Q: What does RPBE give for the Σ = 51 (551) STGB (tilt axis [1-10]) in fcc-Cu (remark: the same calculation in r2SCAN missed its lab check)?
A: The grain boundary energy is 0.646 J/m².